Q: What does transition-state theory on ωB97M-V//r2SCAN+rVV10 with a CCSD(T) cluster correction give for the etch step (*O)2Si(OH)2 + HF(g) → (*O)2SiF(OH) + H2O(g) (HF replacing OH, with a neighbouring group of the surface as the proton's relay) on amorphous SiO2 with 4.1 OH per nm² (at a site where one Si atom starts bonded to O at 1.60, O at 1.63, O at 1.64, O at 1.64 Å, 1.45 nm² cell) (remark: r2SCAN+rVV10 missed its lab check on barriers; one patch of a glass that a learned potential made; one site of one small amorphous model; the surface is metastable, as it has a lower form)?
A: The log10 of the rate per empty site in s⁻¹ for gas-phase reactant at 1 Torr crossing the barrier at 250 °C is -1.8, the log10 of the rate per empty site in s⁻¹ for gas-phase reactant at 1 Torr crossing the barrier at 600 °C is -0.4, the lg(k/s⁻¹) at 25 °C, reactant already adsorbed is -5.6, the lg(k/s⁻¹) at 250 °C, reactant already adsorbed is 1.6 and the lg(k/s⁻¹) at 600 °C, reactant already adsorbed is 5.3.

Q: What does transition-state theory on ωB97M-V//r2SCAN+rVV10 give for the etch step (*Si)3SiF + CF2(g) → (*Si)2SiF-CF2-*Si (CF2 inserting into the Si-Si back bond) on Si(111), with one F on each top Si atom (1.15 nm² cell) (remark: r2SCAN+rVV10 missed its lab check on barriers)?
A: The log10 of the rate per empty site in s⁻¹ for gas-phase reactant at 1 Torr crossing the barrier at 25 °C is -4.7, the log10 of the rate per empty site in s⁻¹ for gas-phase reactant at 1 Torr crossing the barrier at 250 °C is -2.2, the log10 of the rate per empty site in s⁻¹ for gas-phase reactant at 1 Torr crossing the barrier at 600 °C is -0.8, the lg(k/s⁻¹) at 25 °C, reactant already adsorbed is 3.7 and the lg(k/s⁻¹) at 250 °C, reactant already adsorbed is 7.1.